Task: estimate the MACE-MPA-0 (machine-learned potential) result for the (10-10) surface of AuNiSn2 (P-3m1) (film thickness 10.9 Å).
Answer: surface energy 0.70 J m⁻²

Q: What does SCAN give for the (100) surface of GePdPtSi (Pmn2_1) (film thickness 5.4 Å) (remark: doubtful: it includes the strain energy of another functional's geometry)?
A: The surface energy is 1.46 J m⁻².

Q: What does GGA-PBEsol give for the (100) surface of As2Nb (C2/m) (film thickness 4.1 Å)?
A: The surface energy is 1.26 J m⁻².

Q: What does r²SCAN give for the (11-20) surface of C2TaTi (R-3m) (film thickness 9.3 Å)?
A: The surface energy is 3.80 J m⁻².

Q: What does LAK give for the (111) surface of antifluorite Na2S (Fm-3m) (film thickness 11.3 Å) (remark: doubtful: it includes the strain energy of another functional's geometry)?
A: The surface energy is 0.32 J m⁻².

Q: What does EAM (force field) give for the (001) surface of Al2Cu (P2/m) (film thickness 6.6 Å)?
A: The surface energy is 1.26 J m⁻².

Q: What does GGA-PBE give for the (11-20) surface of AlN (film thickness 7.8 Å)?
A: The surface energy is 2.23 J m⁻².

Task: estimate the GGA-PBE result for the (001) surface of FeMoSi2 (P21) (4.7 Å film) (remark: doubtful: it includes the strain energy of another functional's geometry).
Answer: surface energy 2.33 J m⁻²

Q: What does GGA-PBE give for the (11-20) surface of Li2NbO6Ta (R-3) (film thickness 10.4 Å) (remark: doubtful: the cells may differ in a second way, such as a distortion that only some of them made, so their differences needn't come from the stated change)?
A: The surface energy is 0.83 J m⁻².

Task: estimate the MACE-MPA-0 (machine-learned potential) result for the (100) surface of Ga2NP (Pmn2_1) (film thickness 5.2 Å).
Answer: surface energy 0.58 J m⁻²

Task: estimate the GGA-PBEsol result for the (010) surface of Ag2Cu3Al5 (C2/m) (8.3 Å film).
Answer: surface energy 1.31 J m⁻²

Q: What does optB88-vdW give for the (0001) surface of beta-N4Si3 (film thickness 4.4 Å) (remark: doubtful: it includes the strain energy of another functional's geometry)?
A: The surface energy is 3.13 J m⁻².
Measurements on N4Si3 (phase not stated) find a mean surface energy of 1.8 J/m² (powder, clean, not oxidised).